DFT results

Calculations on Ag-for-Ru substitution in amorphous Ru<sub>50</sub>Ti<sub>50</sub> (site-averaged) with r2SCAN meta-GGA (remark: this method missed its lab check; a learned potential made the glass; only 2 sites gave a value; sites were chosen for an easy hop of the host's atom) yield a vacancy-assisted diffusion activation energy measured from the Ru self-diffusion value (difference of migration barriers, less the binding to the vacancy) of -0.45 eV.